Computed values

r2SCAN gives the (010) surface of NaAu2Tl in Cmcm a surface formation energy of 0.24 J/m².
r2SCAN gives the (001) surface plane of ReAl2 in I4/mmm a surface formation energy of 1.36 J/m².